Calculated properties

Calculations on Ge2AsTe6 (C2/c) with r²SCAN+rVV10 yield a formation energy of 0.1 eV/atom.

Calculations on rhombohedral FeF3·9H2O (R3, #146) with r²SCAN+U+rVV10 yield a formation energy of -1.3 eV/atom.

With r2SCAN, we obtain for orthorhombic LaNpN3 (Pnma, #62) a formation energy of -1.6 eV/atom.

With r²SCAN+rVV10, we obtain for C15H9ClN4O (P-1) a formation energy of 0.0 eV/atom.

With r2SCAN, we obtain for cubic MgPdAs (F-43m, #216) a formation energy of -0.6 eV/atom.

Calculations on monoclinic SmDy2ErN4 (P2/m, #10) with r2SCAN yield a formation energy of -1.9 eV/atom.

Calculations on triclinic CsHIF7 (P-1, #2) with r2SCAN yield a formation energy of -2.0 eV/atom.

Calculations on orthorhombic HfTi5Zn6 (Immm, #71) with r2SCAN yield a formation energy of -0.2 eV/atom.

Calculations on monoclinic Sr4Pd2Au (Cm, #8) with r2SCAN yield a formation energy of -0.6 eV/atom.

With r2SCAN, we obtain for monoclinic RhGeSb (P2_1/c, #14) a formation energy of -0.4 eV/atom.

Calculations on monoclinic C15H18Br3ClO3 (C2, #5) with r²SCAN+rVV10 yield a formation energy of -0.2 eV/atom.

Calculations on orthorhombic Y5As4S (Immm, #71) with r2SCAN yield a formation energy of -1.9 eV/atom.